Compound & Case & Method & Remark & Grafting energy per molecule from the vapour onto the ungrafted surface (favourable when negative) [eV] & Substrate workfunction (WF) before SAM deposition [eV] \\
\hline
pristine (110) face of NiAl & ordered monolayer of the phosphonic acid C11H23O3P (R-PO(OH)2 → RPO3H* + ½ H2, R = undec-10-enyl), packing density 4.33 molecules/nm², 1 per supercell & BEEF-vdW on rev-vdW-DF2 geometries & not checked against measurements & -2.82 & 4.93 \\